First-principles data

* AsMg2N3 (Cmc21, No. 36): PET-MAD-S 1.6 (machine-learned potential) bulk modulus 135 GPa
* Ge6TaTi2 (C222, No. 21): PET-MAD-S 1.6 (machine-learned potential) bulk modulus 118 GPa